First-principles data

[transition-state theory on RPBE] one Ni adatom at the triangular-microfaceted B step of the Co(0001) surface (remark: the same calculation in r2SCAN+rVV10 missed its lab check on barriers; only a scale, as the barrier is under 3 kT): rate per path of hopping on the terrace (250 °C) = 1.7e+11 s⁻¹, rate per path of hopping on the terrace (400 °C) = 3.1e+11 s⁻¹
[transition-state theory on RPBE with PBEsol's prefactor] single titanium adatom at an A-type step, with its square microfacet, on Rh(111) (remark: the same calculation in r2SCAN+rVV10 missed its lab check on barriers): rate per path of hopping on the terrace (25 °C) = 5.3e+07 s⁻¹, rate per path of hopping on the terrace (100 °C) = 4.8e+08 s⁻¹, rate per path of hopping on the terrace (250 °C) = 6e+09 s⁻¹, rate per path of hopping on the terrace (400 °C) = 2.4e+10 s⁻¹
[transition-state theory on RPBE with r²SCAN+rVV10's prefactor] single magnesium adatom at an A-type step, with its square microfacet, on Zn(0001) (remark: the same calculation in r2SCAN+rVV10 missed its lab check on barriers; the prefactor is assumed, and may be tenfold off; only a scale, as the barrier is under 3 kT): rate per path of hopping on the terrace (25 °C) = 1.9e+12 s⁻¹, rate per path of hopping on the terrace (100 °C) = 2.1e+12 s⁻¹, rate per path of hopping on the terrace (250 °C) = 2.4e+12 s⁻¹, rate per path of hopping on the terrace (400 °C) = 2.5e+12 s⁻¹
[transition-state theory on PBEsol with r²SCAN+rVV10's prefactor] one Mg adatom at the triangular-microfaceted B step of the Au(111) surface (remark: the same calculation in r2SCAN+rVV10 missed its lab check on barriers; only a scale, as the barrier is under 3 kT): rate per path of hopping on the terrace (100 °C) = 1.2e+11 s⁻¹, rate per path of hopping on the terrace (250 °C) = 2.7e+11 s⁻¹, rate per path of hopping on the terrace (400 °C) = 4.3e+11 s⁻¹
[transition-state theory on PBEsol with r²SCAN+rVV10's prefactor] a single Nb adatom at a B step (with a triangular microfacet) of Cu(111) (remark: the same calculation in r2SCAN+rVV10 missed its lab check on barriers; the adatom is metastable, as it's lower once it enters or rearranges the surface; functionals disagree on its spin; only a scale, as the barrier is under 3 kT): rate per path of hopping on the terrace (25 °C) = 2.6e+11 s⁻¹, rate per path of hopping on the terrace (100 °C) = 3.6e+11 s⁻¹, rate per path of hopping on the terrace (250 °C) = 5.2e+11 s⁻¹, rate per path of hopping on the terrace (400 °C) = 6.4e+11 s⁻¹
[transition-state theory on PBEsol] single zirconium adatom at an A-type step, with its square microfacet, on Ru(0001) (remark: the same calculation in r2SCAN+rVV10 missed its lab check on barriers): rate per path of hopping on the terrace (25 °C) = 9e+06 s⁻¹, rate per path of hopping on the terrace (100 °C) = 1.1e+08 s⁻¹, rate per path of hopping on the terrace (250 °C) = 1.9e+09 s⁻¹, rate per path of hopping on the terrace (400 °C) = 9.4e+09 s⁻¹
[transition-state theory on RPBE with PBEsol's prefactor] Hf/Nb(110), single adatom at a close-packed step (remark: the same calculation in r2SCAN+rVV10 missed its lab check on barriers; the slab's magnetism may be an artefact): rate per path of hopping on the terrace (25 °C) = 3e+08 s⁻¹, rate per path of hopping on the terrace (100 °C) = 1.5e+09 s⁻¹, rate per path of hopping on the terrace (250 °C) = 9.8e+09 s⁻¹, rate per path of hopping on the terrace (400 °C) = 2.7e+10 s⁻¹